First-principles data

DFT (LDA) run on FeCo5Li2 intermetallic (I4/mmm) finished: density of states within about 0.2 eV of the Fermi level = 1.044 states/eV per atom, spin polarisation near the Fermi level = -54.99 %, largest spin moment on one atom = 2.389 μB
DFT-r2SCAN run on Ga2Au2Sn intermetallic (P3m1) (remark: doubtful) finished: density of states within about 0.2 eV of the Fermi level = 0.424 states/eV per atom
HISS run on TiSnS2Se2 (Cm), -1.6% uniaxial strain along [010] finished: density of states within about 0.2 eV of the Fermi level = 0.097 states/eV per atom
DFT-HSE06 run on NiAs-type IrSn (P63/mmc), at 6 GPa finished: density of states within about 0.2 eV of the Fermi level = 0.273 states/eV per atom, mean Fermi velocity = 10.63 10⁵ m/s